Benchmark for FeTaTe4 (C2/m)

Density: calculated: r2SCAN+rVV10 8.07 g/cm³ | measured: 8.427 g/cm³ (α, single crystal, 85 K, single-crystal X-ray diffraction); 8.358 g/cm³ (α, single crystal, 295 K, single-crystal X-ray diffraction); 8.461 g/cm³ (α, single crystal, 95 K, single-crystal X-ray diffraction)